We ran HSE03 on orthorhombic ZrPdAuAl (#44) (remark: doubtful: the cell and its end members may not have kept one structure) and found that its mixing enthalpy with respect to Fm3̄m ZrAu₂Al and Fm3̄m ZrPd₂Al is -10.03 meV/atom.
When Zr3PdAu5Al3 (Imm2) is calculated with PBEsol (remark: doubtful: the cell and its end members may not have kept one structure), the mixing enthalpy with respect to Fm3̄m ZrAu₂Al and Fm3̄m ZrPd₂Al is -11.09 meV/atom.
We ran PET-OMAD-S (machine-learned potential) on orthorhombic Zr₃Pd₅AuAl₃ (#44) (remark: doubtful: the cell and its end members may not have kept one structure) and found that its mixing enthalpy with respect to Fm3̄m ZrAu₂Al and Fm3̄m ZrPd₂Al is -1.390 meV/atom.